## non-crystalline O<sub>71.43</sub>Ta<sub>28.57</sub>, Cr<sub>Ta</sub>, arithmetic mean over sites
HSE results
remark: this method missed its lab check; a learned potential made the glass
vertical level above valence band (charge +1 to 0): 3.05 eV
vertical level below conduction band (charge +1 to 0): 1.84 eV
vertical level above valence band (charge 0 to -1): 3.45 eV
vertical level below conduction band (charge 0 to -1): 1.44 eV
vertical level above valence band (charge -1 to 0): 0.54 eV
vertical level below conduction band (charge -1 to 0): 4.34 eV

## amorphous AlN, interstitial Al, mean over sites
HSE results
remark: this method missed its lab check in oxides; a learned potential made the glass
vertical level above valence band (charge +2 to +3): 0.17 eV
vertical level below conduction band (charge +2 to +3): 3.30 eV

## non-crystalline O<sub>66.67</sub>Te<sub>33.33</sub>, Cu<sub>i</sub>, arithmetic mean over sites
HSE results
remark: this method missed its lab check; a learned potential made the glass
vertical level above valence band (charge 0 to -1): 3.25 eV
vertical level below conduction band (charge 0 to -1): 0.67 eV
vertical level above valence band (charge -1 to 0): 0.90 eV
vertical level below conduction band (charge -1 to 0): 3.02 eV

## non-crystalline O<sub>66.67</sub>Ti<sub>33.33</sub>, Ti<sub>i</sub>, arithmetic mean over sites
HSE results
remark: this method missed its lab check; a learned potential made the glass
vertical level above valence band (charge +3 to +4): 1.89 eV
vertical level below conduction band (charge +3 to +4): 2.35 eV